Calculated properties

Q: What does r²SCAN give for KBa3 (P63/mmc)?
A: The density of states within about 0.4 eV of the Fermi level is 1.507 states/eV per atom.

Q: What does r2SCAN+rVV10 give for a neutral vacancy on the Mo sublattice in Mo2WTa (Fm-3m) (supercell size: 32 atoms)?
A: The density of states within about 0.4 eV of the Fermi level is 0.551 states/eV per atom.

Q: What does DFT-LDA give for MoZr3C4 (R-3m)?
A: The density of states within about 0.4 eV of the Fermi level is 0.274 states/eV per atom.

Task: estimate the PBE+rVV10L result for TiTaN2 (P4/mmm).
Answer: density of states within about 0.4 eV of the Fermi level 0.434 states/eV per atom

Task: estimate the GGA-PBE result for HfZrCN (P3m1).
Answer: density of states within about 0.4 eV of the Fermi level 0.316 states/eV per atom

Q: What does vdW-DF-C09 give for ZrTiH4 (C2/m)?
A: The density of states within about 0.4 eV of the Fermi level is 0.330 states/eV per atom.

Task: estimate the GGA-PBEsol result for W3MoGeSi7 (I4mm).
Answer: density of states within about 0.4 eV of the Fermi level 0.152 states/eV per atom

Q: What does r²SCAN give for RuBiO3 (R3c) (remark: doubtful)?
A: The density of states within about 0.4 eV of the Fermi level is 0.587 states/eV per atom.